Calculated properties

According to B2GP-PLYP-D3(BJ)//ωB97X-D3(BJ), the gas-phase dissociative ionization e⁻ + SiMe3(NHMe) → SiMe3 + NHMe⁺ (rearranged) + 2 e⁻ (remark: not checked against measurements) has a thermochemical onset at 0 K of 10.26 eV. At the ωB97M-V//ωB97X-D3(BJ) level, dissociative electron capture by gaseous MoFCl₄ to give MoCl₄ + F⁻ (remark: not checked against measurements) shows a thermochemical onset at 0 K of -0.13 eV. According to B2GP-PLYP-D3(BJ)//ωB97X-D3(BJ), the gas-phase dissociative ionization e⁻ + Ga(C5Me5)Me2 → GaMe2 + C5Me5⁺ + 2 e⁻ (remark: not checked against measurements) has a thermochemical onset at 0 K of 9.58 eV. At the r2SCAN-D4//ωB97X-D3(BJ) level, the gas-phase dissociative ionization e⁻ + InMe2(vinyl) → InMe2 + C2H3⁺ + 2 e⁻ (remark: not checked against measurements) shows a thermochemical onset at 0 K of 11.52 eV. At the B2GP-PLYP-D3(BJ)//ωB97X-D3(BJ) level, the gas-phase dissociative ionization e⁻ + ZnMe(nBu) → Zn(nBu) + CH3⁺ + 2 e⁻ (remark: not checked against measurements) shows a thermochemical onset at 0 K of 12.81 eV. At the r2SCAN-D4//ωB97X-D3(BJ) level, the gas-phase dissociative ionization e⁻ + CH2C≡CH → CHCCH + H⁺ + 2 e⁻ (parent molecule: propargyl radical) (remark: not checked against measurements) shows a thermochemical onset at 0 K of 17.50 eV. At the ωB97M-V//ωB97X-D3(BJ) level, the gas-phase electron-impact dissociative ionization HfF₂(NH₂) + e⁻ → NH₂⁺ + HfF₂ + 2e⁻ (remark: not checked against measurements; the spin-orbit correction may lower a closed shell slightly too much) shows a thermochemical onset at 0 K of 15.42 eV. According to ωB97M-V//ωB97X-D3(BJ), the gas-phase dissociative ionization e⁻ + RhMe(CO) → RhMe + CO⁺ + 2 e⁻ (remark: not checked against measurements; a ground state's spin is unsure) has a thermochemical onset at 0 K of 16.04 eV. At the ωB97M-V//ωB97X-D3(BJ) level, the gas-phase EI fragmentation PtCl(CO)₂ + e⁻ → [Pt(CO)₂]⁺ + Cl + 2e⁻ (remark: not checked against measurements) shows a thermochemical onset at 0 K of 10.85 eV. According to CCSD(T)//ωB97X-D3(BJ), the gas-phase dissociative ionization e⁻ + C2F5I → CF2I⁺ + CF3 + 2 e⁻ (parent molecule: pentafluoroiodoethane) has a thermochemical onset at 0 K of 11.98 eV. According to CCSD(T)//ωB97X-D3(BJ), the gas-phase dissociative electron attachment e⁻ + ZnH(SiMe3) → Zn(SiMe3)⁻ + H (remark: not checked against measurements) has a thermochemical onset at 0 K of 2.30 eV. According to CCSD(T)//ωB97X-D3(BJ), the gas-phase dissociative ionization e⁻ + AlMe2(OSiH3) → AlMe(OSiH3)⁺ + CH3 + 2 e⁻ (remark: not checked against measurements) has a thermochemical onset at 0 K of 10.07 eV. At the r2SCAN-D4//ωB97X-D3(BJ) level, the gas-phase dissociative ionization e⁻ + ZnCl(OEt) → Zn(OEt)⁺ + Cl + 2 e⁻ (remark: not checked against measurements) shows a thermochemical onset at 0 K of 12.68 eV. According to ωB97M-V//ωB97X-D3(BJ), the gas-phase dissociative electron attachment e⁻ + GaMe(NHtBu) → GaMe + NHtBu⁻ (remark: not checked against measurements) has a thermochemical onset at 0 K of 1.06 eV. At the r2SCAN-D4//ωB97X-D3(BJ) level, the gas-phase dissociative ionization e⁻ + WOI → WI⁺ + O + 2 e⁻ (remark: not checked against measurements) shows a thermochemical onset at 0 K of 15.22 eV. At the r2SCAN-D4//ωB97X-D3(BJ) level, the gas-phase dissociative electron attachment e⁻ + Hf(vinyl)Cl3 → HfCl3 + C2H3⁻ (remark: not checked against measurements) shows a thermochemical onset at 0 K of 3.07 eV.